Computed values

formula, case, method, remark, result
gas-phase dissociation ScH(OiPr)2 → Sc(OiPr)2 + H, -, B2GP-PLYP-D3(BJ)//ωB97X-D3(BJ), not checked against measurements, bond dissociation energy at 0 K 3.00 eV
amorphous In-Ga-Zn oxide (In:Ga:Zn = 3:1:1), "Zn atom (bonded to 4 O; 3.70 Å from the defect) at interstitial H (charge -1; as a hydroxyl; nearest metals Zn at 2.6 Å, In at 2.9 Å, In at 2.9 Å, Ga at 3.0 Å and In at 3.1 Å)", r²SCAN, "not checked against measurements; a learned potential made the glass; it may ionize in a larger cell; metals trap two of the electrons, and in HSE06 such forms are almost never as stable as charge +1; without the cell's charged background, about 0.2 eV higher per unit of positive charge; with the core hole its sign may differ", initial-state Zn 1s binding-energy shift (relative to its element's mean in the defect-free film) 0.22 eV; initial-state Zn 1s binding-energy shift (relative to the same atom without the defect) -0.11 eV